Calculated properties

| Crystal | Space group | Method | Volume [Å³ per atom] |
|---|---|---|---|
| ZnTiO₃ | No. 2 | rigid-ion Morse (force field) | 14.1 |
| InGa₄Sb₃As₂ | No. 160 | DFT-LDA | 26.7 |